Crystal & System & Functional & Remark & Shortest bond length Ti-N [Å] & Longest bond length Ti-N [Å] & Bond length Ti-O (to the adsorbate) [Å] \\
\hline
bare TiN(100) & surface Ti atom (bonded to 5 N, and to O of the adsorbate; 0.5 Å above the adsorbate-free surface's top heavy atom) beside the adsorbed product of the step RuO4 → RuO3* + O*, coverage 0.86 per nm² & r2SCAN+rVV10 & may be in another magnetic state; the product may have lower forms & 2.18 & 2.65 & 1.63 \\